{"compound": "BiIrTe", "space_group": "P2_13, #198", "system": "valence-band holes", "method": "HSE06+SOC", "Seebeck coefficient at 600 K and a carrier concentration of 1e+18 cm⁻³ [uV/K]": 602, "Seebeck coefficient at 600 K and a carrier concentration of 1e+19 cm⁻³ [uV/K]": 406, "Seebeck coefficient at 600 K and a carrier concentration of 1e+20 cm⁻³ [uV/K]": 220, "Seebeck coefficient at 600 K and a carrier concentration of 1e+21 cm⁻³ [uV/K]": 81}